Simulation summary

Q: What does r2SCAN give for a neutral Se vacancy (site 1 of 2) in Zn4SSe2Te (I-4) (32-atom cell)?
A: The computed largest energy gap near the Fermi level is 1.401 eV and the computed E_gap (HOMO-LUMO) is 1.401 eV.

Q: What does MACE-MPA-0 (machine-learned potential) give for IrIn2O6 (iridium indium oxide) (Pnnm)?
A: The Hill-averaged shear modulus GH is 30.24 GPa, the Young's modulus E in the Hill approximation is 80.81 GPa, the isotropic Poisson ratio (VRH) is 0.336, the longitudinal wave speed cL in a polycrystal is 4.200 km s⁻¹, the transverse elastic wave velocity in the polycrystal is 2.087 km s⁻¹ and the Debye temperature ΘD from the average sound velocity is 291.0 K.

Task: estimate the HSE06 result for neutral antisite Au on the Ni sublattice in Ni4AuS8 (nickel gold sulfide) (F-43m) (26-atom cell, from the pure elements) (remark: doubtful: it includes the strain energy of another functional's geometry).
Answer: energy of formation 2.3 eV

Q: What does MGGAC give for a sheet of Hf2ZrS4Se2 (Cm) (2 layers)?
A: The computed E_gap is 1.4 eV.

Task: estimate the r2SCAN result for a neutral Y vacancy (14-fold site) in Y-Co-Ga compound Y4Co4Ga (C2/m) (27-atom cell, from the pure elements) (remark: doubtful).
Answer: energy of formation 1.2 eV

Task: estimate the DSH result for a neutral O vacancy (next to 1 Pd) in KGdPdO3 (C2/m) (36-atom cell).
Answer: computed largest energy gap near the Fermi level 2.628 eV, computed E_gap (HOMO-LUMO) 2.628 eV, total spin magnetic moment of the cell 42 Bohr magnetons and largest local magnetic moment (spin contribution) 6.995 Bohr magnetons

Task: estimate the HSE06 result for a neutral Ni vacancy in Sc-Ni-Au compound ScNi4Au (F-43m) (24-atom cell, from the pure elements) (remark: doubtful: it includes the strain energy of another functional's geometry).
Answer: energy of formation -0.6 eV

Task: estimate the PBEsol result for Si substituting for Ru in Ba2LaRuO6 (P-1) (1 in 4) (remark: not the ground state).
Answer: substitutional energy -4.1 eV

Q: What does LDA give for Au substituting for Ag (site 3 of 3) in CoAg (P-3m1) (16.7% Au)?
A: The density of states within about 0.4 eV of the Fermi energy is 0.872 states/eV per atom, the near-EF spin polarization is -54.37 %, the total spin magnetic moment of the cell is 9.431 Bohr magnetons and the largest local magnetic moment (spin contribution) is 1.635 Bohr magnetons.

Q: What does vdW-DF-cx give for the neutral H interstitial in Sr-Pt-Au compound SrPtAu11 (P-1) (26-atom cell, from the pure elements) (remark: doubtful: it includes the strain energy of another functional's geometry)?
A: The energy of formation is 0.3 eV.

Task: estimate the PBEsol result for substitutional La on the Y site (3-fold site) in Y5Ir2Sb (yttrium iridium antimonide) (I4/mcm) (10% La).
Answer: density of states within about 0.4 eV of the Fermi energy 0.869 states/eV per atom

Task: estimate the HSE06 result for a (001) slab of Ca-Au compound Ca5Au2 (C2/c) (11.4 Å film).
Answer: computed E_gap 0.0 eV